- Y,P-codoped polar orthorhombic Hf$_{0.5}$Zr$_{0.5}$O$_2$ (Pca2₁) with 3.12% Y and 3.12% P on the cation sites, stress-free, one quasi-random Hf15Zr15YPO64 cell, uniform polarization reversal with oxygen crossing the cation planes, through Pbcm: DFT-LDA (remark: the same calculation in r2SCAN+rVV10 missed its lab check; real films switch at far lower fields) intrinsic coercive field from the maximum slope of the switching path, forward 32.3 MV/cm, intrinsic coercive field from the maximum slope of the switching path, backward 35.4 MV/cm
- H-decorated V_O near the interface of SiO$_2$ on relaxed (unstrained) Si$_{0.5}$Ge$_{0.5}$(001), 0.0 Å into the amorphous SiO2 from interface 1: TASK (remark: one site in one model; shallow levels aren't counted) stable charge state q at E$_F$ = E$_V$ (Si$_{0.5}$Ge$_{0.5}$) 1 e, charge state with the lowest formation energy for E$_F$ at the CBM of Si$_{0.5}$Ge$_{0.5}$ -1 e
- CH$_2$N* on Mo$_3$Si(110) (Si-terminated) with 11.8 N per nm² pre-adsorbed, 1.35 nm² cell: rev-vdW-DF2 (remark: the surface itself rearranges; the layer rearranges into a higher form than its reference, and a lower one may exist; the layer has a lower arrangement that the search missed; may include a further rebuilding of the surface) net atoms-in-molecules (AIM) charge of the adsorbate -0.75 e, ΔΦ (after minus before adsorption) -0.30 eV, harmonic ν$_{max}$ of the adsorbate 2972 cm-1
- single Nb atom adsorbed on monolayer WS$_2$: r2SCAN+rVV10 (remark: the adatom is metastable, as it's lower once it enters or rearranges the surface) nearest S neighbor distance at the minimum-energy binding site 2.40 Å, height h at the preferred adsorption site, above the top atom of the clean surface 1.49 Å, QTAIM (Bader) charge at the minimum-energy site 0.98 e, unsigned Hirshfeld spin moment of the adatom in its ground-state adsorption site 2.90 μB
- BiSbTe3 in P2/m, interstitial Al, an ordered alloy: HSE06 hybrid DFT (remark: an unsure finite-size correction; a lower state may be missing; spin-orbit coupling matters here, and is left out; this method missed its lab check) (+3/+1) thermodynamic transition level above the valence band edge 0.36 eV, (+3/+1) thermodynamic transition level below the conduction band edge 0.28 eV
- monoclinic HfO2 in P21/c, F on O's site next to Lu on Hf's site, charge +1, spin 1/2, on the O site with 3 Hf at a mean 2.08 Å, about C1 symmetry, nucleus: O with 3 Hf at 2.06 to 2.17 Å, 2.52 Å from the atom with the most spin: r2SCAN on HSE06 geometries (remark: in a test radical the isotropic part was over 25% off the all-electron value) isotropic part of the ¹⁷O hyperfine tensor -35.2 MHz, A$_{dip}$(¹⁷O) (A∥ = A$_{iso}$ + 2A_dip) -31.3 MHz
- wurtzite AlN, $\mathrm{Hf_{Al}}$–$\mathrm{Li_{Al}}$, charge +1, spin 1, about Cs symmetry, nucleus: N with 2 Al at 1.85 Å, 1 Li at 1.98 Å and 1 Hf at 1.99 Å, 3.22 Å from the atom with the most spin: PBEsol on HSE06 geometries isotropic part of the nitrogen-14 hyperfine tensor 2.64 MHz, ¹⁴N dipolar HFCC A$_{dip}$ (A∥ = A$_{iso}$ + 2A_dip) 2.19 MHz, ¹⁴N nuclear quadrupole coupling constant -1.13 MHz, net spin within the atom's Voronoi cell 0.110 electrons
- cyclo[CCCH$_2$CH$_2$CCCHCH]_ad + O_ad → cyclo[CCCH$_2$CHCCCHCH]_ad + OH_ad on the (100) surface of Ir: r2SCAN+rVV10//rev-vdW-DF2 (remark: not checked against measurements) reaction energy relative to isolated adsorbed species, without coadsorbate interactions -0.22 eV
- wurtzite GaN, $\mathrm{Mn_{Ga}}$–$\mathrm{H_{i}}$, in its lowest form at each charge: r2SCAN meta-GGA (remark: not checked against measurements) P$_{min}$ (q = +1, E$_F$ at VBM), lowest principal value of the elastic dipole tensor P$_{ij}$ (P > 0 for expansion) 5.1 eV, elastic dipole tensor, middle principal component, q = +1, E$_F$ at VBM, positive if the defect expands the lattice 10.1 eV, maximum principal elastic dipole, charge +1, E$_F$ − E$_{VBM}$ = 0 (positive for expansion) 12.1 eV
- amorphous mixed oxide of indium, gallium and zinc in the atomic proportions 3:1:2, In atom (bonded to 6 O; 2.68 Å from the defect) at interstitial H (charge +1; as a hydroxyl; nearest metals Ga at 2.3 Å, In at 2.7 Å, In at 2.7 Å, In at 2.9 Å and In at 2.9 Å): r2SCAN meta-GGA (remark: not checked against measurements; a learned potential made the glass; includes a lasting rearrangement of the glass; without the cell's charged background, about 0.2 eV higher per unit of positive charge; with the core hole its sign may differ) initial-state In 1s binding energy relative to the average for indium in the defect-free film 0.10 eV, In 1s BE shift (initial state only, same atom, defective minus pristine) 0.16 eV
- TaSi$_2$ in P6$_2$22, hexagonal, free-standing (10-10) slab, 0.78 nm thick,, 11 atomic layers, both faces Si-terminated and cut 0.66 Å above the next Si layer: r2SCAN meta-GGA electronic density of states at the Fermi energy, N(E$_F$) 0.377 states/(eV atom)
- interstitial O near the interfaces of the Hf$_{0.5}$Zr$_{0.5}$O$_2$/SiO$_2$ stack on Si(001), 0.3 Å into the amorphous Hf0.5Zr0.5O2 from interface 2, the first interface of SiO2 with Hf0.5Zr0.5O2, bonded to 1 Hf + 1 O + 1 Zr at charge 0, bonded to 1 Si + 1 Zr at charge -2, Fermi level at the VBM of Si, against O2 molecules: HSE06 hybrid DFT (remark: one site in one model; the defect moves or rebonds away from this site; not checked against measurements) E$_f$ (q = -2) -0.50 eV
- amorphous Ga-Zn mixed oxide with a molar Ga-to-Zn ratio of 1:1, H atom (neighbours Zn at 1.57 Å (which has 3 O), Zn at 1.99 Å (4 O); nearest O at 2.58 and 2.60 Å) at interstitial H (charge -1; as H on metal; nearest metals Zn at 1.6 Å, Zn at 2.0 Å, Zn at 3.2 Å, Ga at 3.2 Å and Zn at 3.5 Å): LAK on r2SCAN geometries (remark: such values missed their lab check, which had only other elements; a learned potential made the glass; usually not the lowest form at this charge) C_Q(²H) 0.059 MHz, electric-field-gradient (EFG) asymmetry η 0.34
- Au in Fm-3m, dissolved Rh: RPBE on r2SCAN geometries (remark: the same calculation in r2SCAN missed its lab check on differences between solutes) activation energy for vacancy-mediated diffusion at equilibrium, referenced to the most stable site 1.57 eV
- fluorinated rutile-type GeO$_2$(110) bearing 5.6 terminal and 5.6 bridging F per nm², following O-to-F exchange of 0.9 O/nm² (2 F per O), 1.07 nm² cell: r2SCAN+rVV10 (remark: a rebuilt layer, which a real surface needn't reach; sensitive to the slab's thickness) HOMO level of the slab's upper half relative to vacuum -9.40 eV, LUMO level of the upper half of the slab relative to vacuum -6.71 eV
- MnCl$_2$(10-14) surface, reaction Mn* + 2 Cl* + 2 H2(g) → Mn vacancy + MnH2(g) + 2 HCl(g) at a top Mn atom (originally bonded to 5 Cl), 1.58 nm² cell: rev-vdW-DF2//r2SCAN+rVV10 (remark: r2SCAN+rVV10 missed its lab check on which materials etch) net reaction energy per atom removed 5.99 eV